DFT results

DFT-PBEsol gives ordered YPTe$_{0.75}$Se$_{0.25}$ (Cm, monoclinic) an average bond length from Se to its 5 closest atoms of 3.033 Å and an average bond length from Te to its 5 closest atoms of 3.059 Å.